RPBE//rev-vdW-DF2 gives the elementary step CHCHC* → CHC* + CH* on Ir(211) at an O precoverage of 5.5 nm⁻² (1.09 nm² of surface per periodic cell) an E_a from the adsorbed reactant of 1.52 eV, an E_a of the reverse step, with the products adsorbed apart as the reference of 2.04 eV and a transition-state energy relative to that on the clean surface, both referenced to the gas phase of 0.73 eV.
optB88-vdW//rev-vdW-DF2 predicts that the reaction Ru(cymene)(tmm)* → Ru(cyclo[C(C(CH3)2)CHCHC(CH3)CHCH])(tmm)* + H* on Ru(0001) precovered with 10.1 H per nm² (1.59 nm² cell, cymene: p-cymene, tmm: trimethylenemethane) (remark: the same calculation in rev-vdW-DF2 missed its lab check on clean surfaces' barriers; the search may have missed a lower arrangement of the layer) has an E_a from the adsorbed reactant of 0.29 eV and a transition-state energy relative to that on the clean surface, both referenced to the gas phase of 0.39 eV.
RPBE//rev-vdW-DF2 predicts that the reaction CHCHCHCHCCHCH* → CHCHCCHCHCHC* + H* on Rh(100) has an E_a from the adsorbed reactant of 0.64 eV.
r2SCAN+rVV10//rev-vdW-DF2 predicts that HCHO(ads) → HCO(ads) + H(ads) on Mo(110) at a PhEt precoverage of 1.7 nm⁻² (1.75 nm² cell, PhEt: ethylbenzene) (remark: the same calculation in rev-vdW-DF2 missed its lab check on clean surfaces' barriers; the search may have missed a lower arrangement of the layer) has an E_a from the adsorbed reactant of 0.41 eV and an E_a of the reverse step, with the products adsorbed apart as the reference of 0.96 eV.